KCrVBr6 (P-31c) / r2SCAN+U+rVV10 / avg. Bader vol. (K) 22.1 Å³ / avg. Bader vol. (Cr) 10.3 Å³ / avg. Bader vol. (V) 12.0 Å³ / avg. Bader vol. (Br) 37.1 Å³
Sr₃RuO₆ (P2₁/c) / DFT-r2SCAN / avg. Bader vol. (Sr) 16.5 Å³ / avg. Bader vol. (Ru) 9.3 Å³ / avg. Bader vol. (O) 14.5 Å³